We ran PBE+D3(BJ) on ZrPtS4 in P2/m (ε_biax = -4.5% in the (100) plane) (remark: doubtful: the gap is so narrow that the bands may be inverted) and found that its directionally averaged hole effective mass (harmonic mean) is 0.526 m0.
When Ge2Sb2Se2Te3 in Cm (ε_biax = +2.4% in the (001) plane) is calculated with MACE-MPA-0 (machine-learned potential), the E(ε) − E(0) is 5.287 meV per atom and the half-trace of the in-plane stress tensor (compression negative) is 1.003 GPa.
We ran DFT-r2SCAN on a freestanding sheet of ordered W0.5Mo0.5O3 and found that its computed direct gap E_g,dir is 2.424 eV.
When Sn2GeSi5 in Pm (+4.5% biaxial strain in the (100) plane, other dimensions held) is calculated with SevenNet-l3i5 (machine-learned potential), the E(ε) − E(0) is 45.81 meV per atom and the half-trace of the in-plane stress tensor (compression negative) is 6.169 GPa.
When CaAgZn in C2/m (ε_biax = +0.75% in the (001) plane) is calculated with DFT-PBEsol, the DOS within ~0.2 eV of E_F is 0.556 states/eV per atom, the E(ε) − E(0) is 0.443 meV per atom and the half-trace of the in-plane stress tensor (compression negative) is 0.685 GPa.
When ordered Na0.5Li0.5BaPdH3 in P-3m1 is calculated with DFT-PBE, the enthalpy of formation is -0.44 eV atom⁻¹.
When Cs2O in R-3m (-2% biaxial strain in the (0001) plane) is calculated with DFT-PBE, the lowest Γ-point phonon frequency excluding acoustic modes (imaginary reported as negative) is 47.48 cm-1.
We ran MACE-MPA-0 (machine-learned potential) on Co3Ni2Si10 in Immm and found that its average volume per atom is 13.1 Å³ per atom.
When TaNbO5 in Pm (uniaxial strain ∥ [100]: +2%) is calculated with rev-vdW-DF2, the computed electronic band gap is 1.90 eV.
When SnO2 (P42/mnm) is measured, the band gap is 3.64 eV. We ran DFT-PBE on tin dioxide in P3221 and found that its computed electronic band gap is 1.84 eV.
We ran DFT (LDA) on ordered MgS0.5Se0.5 in P-4m2 (remark: without LO-TO splitting) and found that its maximum zone-center phonon frequency (no LO-TO splitting) is 333 cm-1.
When tetragonal strontium stannate in I4/mcm (uniaxial strain ∥ [001]: +0.75%) is calculated with DFT-PBEsol (remark: doubtful), the directionally averaged hole effective mass (harmonic mean) is 2.012 m0.
When ordered Sn0.25Si0.75O2 in Fmm2 is calculated with DFT-PBEsol, the m_e* is 0.88 m0.
We ran DFT-PBEsol on TiCuNi2 in R3m and found that its DOS within ~0.2 eV of E_F is 1.288 states/eV per atom, its spin polarization P close to the Fermi level is -25.89 %, its maximum spin magnetic moment on a single atom is 0.340 μB, its isotropically averaged Drude plasma energy is 4.546 eV, its bare in-plane plasma frequency ω_p,ab is 4.983 eV and its Drude plasma frequency for light polarized along c is 3.514 eV.
When CoIr3 in Pmmm (using the CoCu3 cell parameters) is calculated with DFT-PBEsol, the DOS within ~0.2 eV of E_F is 1.006 states/eV per atom.
We ran DFT-r2SCAN on ordered GeS0.4Se0.6 in C2/m (at a pressure of 1 GPa) and found that its distance from S to its farthest first-shell neighbor is 2.735 Å and its volumetric strain is -1.515 %.